Crystal & Symmetry & Case & Theory & Result \\
\hline
In2GaP3 & Cm & -0.5% biaxial strain in the (001) plane & GLLB-SC & reciprocal of the direction-averaged inverse hole effective mass 0.223 m0 \\
rhombohedral LiScTe$_2$ & R3m, No. 160 & - & SevenNet-0 (machine-learned potential) & C44 6.68 GPa \\
cubic Ba$_3$WS$_6$ & Fm$\bar{3}$m, No. 225 & 4.5 GPa & B3LYP & calculated energy band gap 1.05 eV \\
GaTe & - & sheet, +3% uniaxial strain in its plane, at right angles to a shortest lattice vector & r2SCAN & valence band maximum below the vacuum level 5.47 eV \\